Calculations on FePbGe [P4/mbm, #127] with MS-PBEl yield a total magnetic moment per atom of 0.78 μ_B/atom.